Computed values

Within r²SCAN, a substitutional calcium impurity at the gallium site complexed with a substitutional phosphorus impurity at the nitrogen site in hexagonal gallium mononitride (net spin moment: 1 μB for charge +2, 0 μB for charge +1, metastable defect configuration for charge +2) (remark: it has rearranged away from the named sites; one charge is never the lowest (negative U); one charge would lose its carrier to a band; such energies were too low in their lab check) is found to have a classical (Franck-Condon) emission energy for radiative electron capture at charge +2 of 2.13 eV and a vertical excitation energy from the VBM to the defect level, initial charge state +2 of 0.24 eV. Within r²SCAN, ruthenium at the Σ5 (001) twist grain boundary in face-centered cubic iridium (one segregated atom for every 0.74 nm² of boundary) (remark: not checked against measurements) is found to have a surface segregation energy from a substitutional site in bulk Ir, solute at its most stable site on either fracture surface (negative if bound) of -0.07 eV.